At the r2SCAN level, tetragonal CaMgAgAlS4 (I-4) shows a volume of 23.8 Å³ per atom.